When an O atom (of a hydroxyl; neighbours Ga at 1.85 Å (which has 4 O), In at 2.40 Å (5 O), In at 2.46 Å (5 O); H at 1.009 Å; 1.01 Å from the defect) at interstitial H (charge -1; as a hydroxyl; nearest metals Ga at 2.4 Å, Zn at 2.5 Å, In at 2.5 Å, Zn at 3.0 Å and In at 3.0 Å) in amorphous InGaZnO4 of low density (4.75 g/cm³) is calculated with r2SCAN (remark: such values missed their lab check; a learned potential made the glass; it may ionize in a larger cell; metals trap two of the electrons, and in HSE06 such forms are almost never as stable as charge +1), the ¹⁷O NMR quadrupolar coupling parameter C_Q is 5.32 MHz and the ηQ is 0.70.